Calculations on Bi6TeSe5 (P3m1) (biaxially strained by -0.5% in the (0001) plane) with PBE+D3(BJ) yield a lattice constant a of 4.237 Å, a lattice constant c of 22.93 Å, a density of 8.276 g/cm³, a mean distance to the nearest neighbour of 2.949 Å, a shortest distance from Bi to its first shell of neighbours of 2.872 Å and a longest distance from Bi to its first shell of neighbours of 3.406 Å.
Calculations on half-Heusler MnNiSb (F-43m) with PBEsol yield a lattice constant a of 5.816 Å, a density of 7.948 g/cm³ and a mean distance to the nearest neighbour of 2.518 Å. Experimentally, MnNiSb (F-43m) has a = 5.92 Å (C1_b half-Heusler) and a density of 7530 kg/m³ (C1_b half-Heusler).
With PBEsol, we obtain for Cu2ZnHfSe4 (I-4) (+1% uniaxial strain along [001]) a lattice constant a of 5.599 Å, a lattice constant c of 11.46 Å, a density of 6.353 g/cm³, a mean distance to the nearest neighbour of 2.422 Å, a shortest distance from Se to its first shell of neighbours of 2.400 Å and a longest distance from Se to its first shell of neighbours of 2.525 Å.
Calculations on HgZnS2 (P3m1) (+0.8% biaxial strain in the (0001) plane) with LDA yield a lattice constant a of 3.942 Å, a lattice constant c of 25.91 Å, a density of 6.288 g/cm³, a mean distance to the nearest neighbour of 2.368 Å, a shortest distance from Hg to its first shell of neighbours of 2.478 Å and a longest distance from Hg to its first shell of neighbours of 2.503 Å.
With PBEsol, we obtain for Ti3Sr2BaO9 (P4/mmm) a lattice constant a of 3.922 Å, a lattice constant c of 11.76 Å, a density of 5.508 g/cm³ and a mean distance to the nearest neighbour of 2.114 Å.
Calculations on Cu4RbTe3 (P4/mmm) with r2SCAN yield a lattice constant a of 4.193 Å, a lattice constant c of 10.92 Å, a density of 6.248 g/cm³, a mean distance to the nearest neighbour of 2.740 Å, a shortest distance from Cu to its first shell of neighbours of 2.583 Å and a longest distance from Cu to its first shell of neighbours of 2.965 Å.
Calculations on wurtzite gallium nitride with PBEsol yield a lattice constant a of 3.183 Å, a lattice constant c of 5.186 Å, a density of 6.113 g/cm³, a mean distance to the nearest neighbour of 1.946 Å and a shortest distance from Ga to another atom of 1.946 Å. In the lab, GaN (P63mc) shows a = 3.189, c = 5.185 Å (hexagonal) and a density of 6.095 g/cm³.
Calculations on Zn3MgO4 (I-42m) (biaxially strained by -1.5% in the (001) plane) with PBEsol yield a lattice constant a of 4.486 Å, a lattice constant c of 9.309 Å, a density of 5.044 g/cm³, a mean distance to the nearest neighbour of 1.964 Å, a shortest distance from O to its first shell of neighbours of 1.960 Å and a longest distance from O to its first shell of neighbours of 1.970 Å.
Calculations on SnSi11 (C222) (-0.75% biaxial strain in the (001) plane) with r2SCAN yield a lattice constant a of 2.696 Å, a lattice constant b of 6.806 Å, a lattice constant c of 21.09 Å, a density of 3.671 g/cm³, a mean distance to the nearest neighbour of 2.486 Å and a shortest distance from Sn to its first shell of neighbours of 2.696 Å.
With PBE, we obtain for NiCoScY (Pmc2_1) a lattice constant a of 3.911 Å, a lattice constant b of 5.399 Å, a lattice constant c of 6.951 Å, a density of 5.691 g/cm³ and a mean distance to the nearest neighbour of 2.582 Å.
Calculations on CoMgO2 (Pmn2_1) with PBEsol yield a lattice constant a of 3.231 Å, a lattice constant b of 5.606 Å, a lattice constant c of 5.109 Å, a density of 4.136 g/cm³, a mean distance to the nearest neighbour of 1.951 Å and a shortest distance from O to its first shell of neighbours of 1.946 Å.
Calculations on Ga4TeSe2S (P3m1) with PBE+D3(BJ) yield a lattice constant a of 3.810 Å, a lattice constant c of 15.95 Å, a density of 4.939 g/cm³ and a mean distance to the nearest neighbour of 2.467 Å.